First-principles data

crystal & space group & theory & remark & result \\
\hline
RhBiSe & #198 & HSE06 with spin–orbit coupling & - & intrinsic conductivity normalised by the relaxation time τ at room temperature 0.00017 ×10¹⁸ per Ω m s; intrinsic conductivity normalised by the relaxation time τ at 600 K 0.084 ×10¹⁸ per Ω m s; intrinsic conductivity normalised by the relaxation time τ at 900 K 0.85 ×10¹⁸ per Ω m s \\
RbSrCO3F & #187 & r²SCAN & signs depend on the cell's orientation & electro-optic coefficient r22 -3.26 pm/V \\